Simulation summary

formula, symmetry, functional, theoretical widest gap near the Fermi level [eV], theoretical gap between filled and empty levels [eV]
zinc thiogallate, P-42m, HSE06, 3.137, 3.137